First-principles data

crystal	symmetry	case	method	remark	result
hydroxylated α-Al2O3(0001), with 15.3 bridging OH per nm²	-	surface O atom (bonded to H and 2 Al, and to Hf of the adsorbate; donating 2 H bonds to O; level with the adsorbate-free surface's top heavy atom; one of 3 alike) beside intact adsorbed HfBr4, coverage 0.73 per nm²	PBEsol ΔSCF on r2SCAN+rVV10 geometries	its lab check passed, but had no case like this	O 1s binding energy (referenced to the vacuum level of the adsorbate-free surface, calibrated to one measured line) 536.12 eV; XPS chemical shift of O 1s from the substrate component 1.77 eV
amorphous indium gallium zinc oxide with an atomic ratio of In:Ga:Zn = 1:3:2	-	Ga atom (bonded to 4 O; 3.19 Å from the defect) at an O vacancy (charge 0; the missing O was bonded to 1 In and 3 Ga; nearest metals Ga at 1.4 Å, Ga at 1.5 Å, Ga at 2.4 Å, In at 2.4 Å and Ga at 3.2 Å)	r²SCAN	such values missed their lab check; a learned potential made the glass	⁷¹Ga quadrupole coupling constant (C_Q) 16.0 MHz; quadrupolar asymmetry parameter η$_{Q}$ 0.13
the aqueous cleavage of the Si-O bond of Si(CH3)3-OSiH3 (a cluster model of a low-k organosilicate) by H2PO4⁻	-	3 further explicit waters, etchant at 1 mol/L, direct path with no adduct	LC-ωPBE-D3(BJ)/SMD//B3LYP-D4	this method missed its lab check	Gibbs free energy of association of the separated reactants into the reactant complex at 25 °C 17.4 kJ/mol; Gibbs energy of the transition state relative to the separated reactants (Si-O forms and Si-O breaks, 25 °C) 119.5 kJ/mol; ΔG$_{PC}$ relative to isolated reactants (T = 25 °C) 10.1 kJ/mol
gaseous InHF2	-	name: difluorohydridoindium	PBE0-D3(BJ)//ωB97X-D3(BJ)	not checked against measurements	vertical ionisation energy (VIE) 12.36 eV; adiabatic ionization potential with rearrangement of the cation 8.79 eV; vertical electron affinity 0.32 eV; adiabatic electron affinity (EA_a) 1.54 eV; anion VDE 2.56 eV
hydrogenated amorphous silicon carbonitride (a-SiCN:H, 39 at.% H, Si$_{36}$N$_{22}$C$_{28}$H$_{54}$ cell)	-	reaction Si-C + H2S → Si-SH + H-C of one molecule with one Si-C bond, in the TS for one 1.92 Å bond picked for low TS energy, with 2 N and 2 C on the attacked Si and 1 H and 3 Si on the leaving C, whose other bonds make 93°, 102° and 146° with the reacting bond	r2SCAN+rVV10	the glass is a bond-switching model; a higher saddle may lie on the way	imaginary frequency ν‡ with the rest of the glass network frozen 7 1/cm; leaving-group distance d(Si–C_lg) at the attacked Si 2.24 Å; Si–S distance (attacked atom to the molecule's S) 3.15 Å; internuclear distance r from the transferred H to the S of the attacking molecule 2.11 Å; distance between the leaving C and the transferred H 1.15 Å
the reaction SiH* → H* + Si* on Si-terminated Mo3Si(110)	-	-	RPBE//rev-vdW-DF2	-	activation energy from the adsorbed reactant 0.37 eV
HBr/hydroxylated m-HfO$_{2}$(001), bridging OH density 7.6 nm⁻²	-	not dissociated, surface concentration 0.95E14 cm-2	rev-vdW-DF2//r2SCAN+rVV10	not checked against measurements; at best metastable, as a reacted form is lower in r2SCAN+rVV10	adsorption energy E$_{ads}$ (negative = exothermic) -0.34 eV
wurtzite GaN	P63mc	Ti on Ga's site, charge +1, atom: N with 1 Ti at 1.93 Å and 3 Ga at 1.99 Å, 1.9 Å from the defect	PBEsol ΔSCF on r2SCAN geometries	such values missed their lab check	N 1s core-level shift (CLS) referenced to the ideal bulk crystal 0.47 eV
electron-induced ion-pair dissociation of gaseous Ru(CO)$_{3}$(PH$_{3}$) into PH$_{3}$⁺ and Ru(CO)$_{3}$⁻	-	-	r2SCAN-D4//ωB97X-D3(BJ)	not checked against measurements	reaction threshold energy from thermochemistry at 0 K 9.28 eV
InGaZnO$_{4}$ in the amorphous phase	-	Ga atom (bonded to 5 O; 3.85 Å from the defect) at interstitial H (charge -1; as H on metal; nearest metals Zn at 1.7 Å, Ga at 1.9 Å, In at 3.0 Å, In at 3.3 Å and Zn at 3.4 Å)	r²SCAN	such values missed their lab check; a learned potential made the glass; usually not the lowest form at this charge	⁷¹Ga quadrupole coupling constant (C_Q) 6.6 MHz; quadrupolar asymmetry parameter η$_{Q}$ 0.77
dissociative ionization of gaseous GeH(OH) into Ge(OH) + H⁺ + 2 e⁻ by electron impact	-	-	ωB97M-V//ωB97X-D3(BJ)	not checked against measurements	reaction threshold energy from thermochemistry at 0 K 16.30 eV
gaseous Bi(SH)⁺	-	doublet, cation of: (sulfanyl)bismuth	ωB97X-D3(BJ)	-	zero-point energy E$_{ZP}$ 0.236 eV